Simulation summary

We ran r²SCAN+rVV10 on TeSe2 (space group C2) and found that its shear elastic modulus is 13 GPa and its Young's modulus is 34 GPa.
When NaMnCl₄ (space group C2/c) is calculated with r²SCAN+rVV10, the shear elastic modulus is 10 GPa and the Young's modulus is 25 GPa.
We ran r²SCAN+U on scheelite-type SrMoO₄ and found that its shear elastic modulus is 36 GPa and its Young's modulus is 92 GPa. Measurements on it find a shear modulus of 33.4 GPa (Hill average from single-crystal elastic constants, ultrasonic pulse) and a Young's modulus of 87 GPa.
When FeCo₄Ni₈ (space group C2/m) is calculated with r2SCAN meta-GGA, the shear elastic modulus is 92 GPa and the Young's modulus is 241 GPa.
We ran r²SCAN+U on Ruddlesden-Popper Sr₃Fe₂O₆ and found that its shear elastic modulus is 60 GPa and its Young's modulus is 155 GPa.
When Li4Co3Fe3Sb2O16 (space group P1) is calculated with r²SCAN+U+rVV10, the shear elastic modulus is 74 GPa and the Young's modulus is 191 GPa.
When NbW₃ (space group Fm3̄m) is calculated with r²SCAN+rVV10, the shear elastic modulus is 130 GPa and the Young's modulus is 340 GPa.
When Ag₂HgI₄ (space group P4̄2m) is calculated with r²SCAN+rVV10, the shear elastic modulus is 5 GPa and the Young's modulus is 14 GPa.
We ran r²SCAN+D4 on ZrGeSb (space group P4/nmm) and found that its shear elastic modulus is 82 GPa and its Young's modulus is 195 GPa.
We ran r2SCAN meta-GGA on Co₂Pt₃ (space group I4/mmm) and found that its shear elastic modulus is 99 GPa and its Young's modulus is 260 GPa.
When MgCd₃Te₄ (space group Amm2) is calculated with r²SCAN+rVV10, the shear elastic modulus is 13 GPa and the Young's modulus is 36 GPa.
We ran r²SCAN+rVV10 on HgSnS3 (space group P21/m) and found that its shear elastic modulus is 20 GPa and its Young's modulus is 52 GPa.
When CaTh₄Bi₅ (space group Immm) is calculated with r2SCAN meta-GGA, the shear elastic modulus is 31 GPa and the Young's modulus is 81 GPa.
We ran r2SCAN meta-GGA on Ti₂Ni₃Cu₃ (space group Pmm2) and found that its shear elastic modulus is 70 GPa and its Young's modulus is 187 GPa.
We ran r²SCAN+rVV10 on TlPm₃Te₂ (space group C2/c) and found that its shear elastic modulus is 32 GPa and its Young's modulus is 82 GPa.
We ran r²SCAN+rVV10 on Mg₂In₂Te₅ (space group P3̄m1) and found that its shear elastic modulus is 15 GPa and its Young's modulus is 38 GPa.